Simulation summary

Formula & Symmetry & Case & Functional & Remark & DOS near E$_{F}$ (about ±0.4 eV) [states/eV per atom] \\
\hline
Ti12InSn3 & Pmmm & - & HSE06 & - & 1.149 \\
cubic AlZrSr$_{2}$O$_{6}$ & Fm$\bar{3}$m & neutral Sr on the Zr site, 40-atom simulation cell & optB88-vdW & - & 0.635 \\
TiNiAl5 & P4/mmm & - & r²SCAN+rVV10 & - & 0.438 \\
tetragonal Al$_{2}$InIr$_{3}$ & P4/mmm & - & HSE06 & doubtful & 0.190 \\